Simulation summary

indium tin oxide (In2SnO5) [Cmcm, orthorhombic], In-site Ga (Ga(In)), 1-in-8 replacement by DFT-PBEsol -> substitution energy -0.4 eV
scandium iridium rhodium boride (Sc2Ir3Rh3B4) [P2/m, monoclinic], Rh-site Fe (Fe(Rh)) (site 1 of 3), 1-in-6 replacement by DFT-r2SCAN (remark: doubtful: it includes the strain energy of another functional's geometry) -> substitution energy 1.0 eV